[hybrid DFT (HSE06)] Ag2AcScSe4 [P2/m]: CBM effective mass = 0.53 mₑ
[DFT (r2SCAN)] PbCd3Se2S2 [C2] (remark: doubtful): CBM effective mass = 0.59 mₑ